m-hafnium oxide, C interstitial, net spin moment: 1 μB for charge -3, 0 μB for charge -4, metastable defect configuration for charge -3; r2SCAN (remark: one charge is never the lowest (negative U); the same atoms are lower as another defect; the host also self-traps holes; such values missed their lab check); emission width at 0 K (hole capture at charge -4): 0.46 eV